Q: What does r2SCAN+D3(BJ) give for ordered TaBr2.5Cl1.5 (space group Cm)?
A: The computed largest spacing between adjacent energy levels near the Fermi level is 1.196 eV and the computed ε(lowest unoccupied) − ε(highest occupied) is 1.196 eV.

Q: What does PBE0 give for baddeleyite O2Ti?
A: The computed largest spacing between adjacent energy levels near the Fermi level is 4.472 eV and the computed ε(lowest unoccupied) − ε(highest occupied) is 4.472 eV.
Experimentally, O2Ti (anatase, I41/amd) has a band gap of 3.2 eV (bulk value).